Within PBEsol, a sheet of ZrTeSe (remark: doubtful: the cell and its end members may not have kept one structure) is found to have a mixing energy relative to isostructural ZrTe2 and ZrSe2 sheets of 5.117 meV per atom.